First-principles data

[r²SCAN+rVV10] non-defective Al-O bond near the Al₂O₃-on-In₀.₅Ga₀.₅As(001) interface (As-terminated), 1.0 Å into the amorphous Al2O3 from interface 1, the upper As-terminated (001) face of In0.5Ga0.5As against Al2O3, total charge 0, reaction: Al-O + HCl → Al-Cl + H-O (remark: one path at one site in one model; the bonds that change differ from those named; an end point may not be fully relaxed; the path dips below its start; not checked against measurements): reaction energy (final less initial state) = -0.71 eV